short-circuited CoAl(110)/ZrO₂(001)/CoAl(110) capacitor with a ferroelectric Pca2_1 film, 8 cation planes thick, CsCl-type CoAl strained to fit the film, abrupt single-domain model, polarization counted from cubic fluorite, at the interface that the polarization points away from / r2SCAN+rVV10 (remark: not checked against measurements; the electrode is strained by up to 6.5%) / areal density of contacts from the film's Zr to the electrode's Al 15.0 per nm² / shortest length of contacts from the film's Zr to the electrode's Al 2.93 Å / mean length of contacts from the film's Zr to the electrode's Al 3.23 Å / areal density of contacts from the film's Zr to the electrode's Co 10.0 per nm² / shortest length of contacts from the film's Zr to the electrode's Co 3.10 Å / mean length of contacts from the film's Zr to the electrode's Co 3.22 Å
polar o-phase (Pca21) Hf₀.₅Zr₀.₅O₂ (111) layer between two grounded Al (111) contacts, 6 cation planes thick, ordered alloy, fcc Al strained to fit the film, abrupt single-domain model, polarization counted from cubic fluorite, at the interface that the polarization points toward / r2SCAN+rVV10 (remark: not checked against measurements) / areal density of contacts from the film's Zr to the electrode's Al 13.3 per nm² / shortest length of contacts from the film's Zr to the electrode's Al 3.10 Å / mean length of contacts from the film's Zr to the electrode's Al 3.33 Å